DFT results

| Crystal | Case | Method | Remark | Core-level O 1s binding energy (from the vacuum level of the adsorbate-free surface, calibrated to one measured line) [eV] | Core-level O 1s binding-energy shift (relative to the substrate's own line) [eV] |
|---|---|---|---|---|---|
| (101)-oriented α-cristobalite SiO2 with a single-silanol surface concentration of 4.9 × 10¹⁴ cm⁻² | surface O atom (bonded to H and Si, and to La of the adsorbate; donating an H bond to O; 0.1 Å above the adsorbate-free surface's top heavy atom) beside intact adsorbed La(iPrCp)3, coverage 0.61 × 10¹⁴ cm⁻² | PBEsol ΔSCF on r2SCAN+rVV10 geometries | its lab check passed, but had no case like this | 538.56 | 0.62 |
| OH-terminated m-HfO2(-111) (terminal OH: 2.3 nm⁻², bridging OH: 2.3 nm⁻²) | O atom (bonded to C; one of 3 alike) of intact adsorbed dicobalt hexacarbonyl tert-butylacetylene, coverage 0.76 × 10¹⁴ cm⁻² | HSE06 ΔSCF on r2SCAN+rVV10 geometries | its lab check passed, but had no case like this; less sure, as electrons probably drifted into a level that the hole pulls down | 539.31 | 4.12 |